Calculated properties

CoCp(CO)2 adsorbed on amorphous SiO2 with 4.1 OH per nm², adsorbed without dissociation, 0.69/nm² by ωB97M-V//r²SCAN+rVV10 (remark: the same calculation in r2SCAN+rVV10 missed its lab check; one small patch, and a learned potential made the glass; the surface is metastable, as it has a lower form) -> binding energy to the surface (negative if bound) -0.85 eV
Pt(CH2CHCH2)* + H* → Pt* + CH3CHCH2* on the Si-terminated PtSi(011) surface (lattice parameters b < a < c) by rev-vdW-DF2 (remark: this method missed its lab check; the saddle is mainly another motion than the bond's breaking) -> activation energy relative to the separately adsorbed reactants 1.50 eV
pristine (001) facet of C54-type TiSi2, surface Si atom (bonded to 2 Si and 3 Ti, and to O of the adsorbate; 0.1 Å below the adsorbate-free surface's top heavy atom) beside reacted H2O2 (split into OH (on Ti) and OH (on Si and Ti)), adsorption density 0.64 nm⁻² by r²SCAN+rVV10 (remark: the thin slab distorts; the surface is metastable, as it has a lower form; other products may be lower) -> shortest Si-Si bond distance 2.44 Å, length of the longest silicon–silicon bond 2.51 Å, smallest bond length d(Si–Ti) 2.52 Å, distance from Si to its farthest bonded Ti neighbor 2.83 Å, r(Si_surf–O_ads) 1.73 Å
Cu (copper) (Fm-3m, cubic), Mn_Cu at the unstable stacking fault along the 1/2[1-10] slip path on (110) by r²SCAN (remark: not checked against measurements) -> E_seg at the site nearest the fault plane, negative for binding 0.028 eV, E_seg at the most stable site near the fault, negative for binding -0.063 eV
first intermediate in the aqueous cleavage of the Si-O bond of SiF3-OSiH3 (a cluster model of SiO2) by HF with acetic acid, 3 further explicit waters, etchant at 1 mol/L, its parts already together, associative path; at this point: adduct by ωB97M-V/SMD//B3LYP-D4 -> Si-O Wiberg bond order (bond to the leaving group) 0.70, intrinsic atomic orbital partial charge on the central silicon atom 2.04 e, IAO atomic charge on the departing O atom -1.02 e
amorphous multicomponent oxide with In, Ga and Zn cations in a mole ratio of 1:4:1, O atom (bonded to 2 In and 1 Ga; to 2 In and 2 Ga without the defect; 2.42 Å from the defect) at an O vacancy (charge 0; the missing O was bonded to 1 In and 2 Ga; nearest metals Ga at 1.3 Å, Ga at 1.6 Å, In at 2.2 Å, In at 3.4 Å and Ga at 3.4 Å) by HSE06 on r²SCAN geometries (remark: such values missed their lab check; a learned potential made the glass) -> ¹⁷O C_Q 4.17 MHz
gas-phase reaction e + MoH(CO)4 → CO⁺ + MoH(CO)3 + 2e by r²SCAN-D4//ωB97X-D3(BJ) (remark: not checked against measurements) -> 0 K thermochemical threshold energy 15.52 eV
substitutional N at the O site in a-InGaZnO with In:Ga:Zn = 5:1:6, in place of an O atom that was bonded to four In atoms at 1.99, 2.19, 2.20 and 2.24 Å by r²SCAN (remark: a learned potential made the glass; not checked against measurements, and a related check on crystals missed; the RPA puts such levels lower in energy; one site in one model) -> transition level (1+/1−) below Ec 0.78 eV
surface reaction SiCl3N(C(CH3)(NCH(CH3)2))(CH(CH3)2)(ads) → iPr-amd(ads) + SiCl3(ads) on NiSi2(111) with Si termination, iPr-amd: N,N'-diisopropylacetamidinate by rev-vdW-DF2 (remark: this method missed its lab check; a lower, chelated state may have been missed; the saddle is mainly another motion than the bond's breaking) -> activation energy from the adsorbed reactant 0.74 eV
4H-SiC (P63mc), C on Si's site next to a vacancy of Si, 4H polytype, charge -2, spin 1, on the hexagonal site of Si and the quasi-cubic site of Si, about C1 symmetry, nucleus: C with 3 Si at 1.82 to 1.83 Å, 3.42 Å from the atom with the most spin by DD-PBE0 on HSE06 geometries -> carbon-13 contact hyperfine coupling 48.0 MHz, anisotropic ¹³C HFC A_aniso (A∥ = A_iso + 2A_aniso) 23.3 MHz, ∫(ρ↑ − ρ↓) dV over the atom's Voronoi cell 0.529 electrons
cyclo[CH(SiCl3)CHCHCHCH](a) → Cp(a) + SiCl3(a) step on a CoSi(100) slab with mixed Co–Si termination by harmonic transition-state theory on RPBE//rev-vdW-DF2 -> log10 k_fwd (s⁻¹) at 200 °C -2.9, log10 k_fwd (s⁻¹) at 300 °C -0.2, log10 k_fwd (s⁻¹) at 400 °C 1.8, base-10 logarithm of the per-site reverse rate constant in s⁻¹ at 300 °C and unit coverages -7.6, log10 of the reactive sticking coefficient at 300 °C -19.0
I in place of one Ti atom 4.0 Å below the Al-terminated Al3Ti(110) surface, I relaxes off the site by r²SCAN+rVV10 on rescaled rev-vdW-DF2 geometries (remark: the same calculation in rev-vdW-DF2 missed its lab check on pure metals; a host atom moved far off its site) -> substitutional formation energy E_f (μ_I from gaseous HI minus 1/2 H2, μ_Ti from bulk solid Ti) 3.98 eV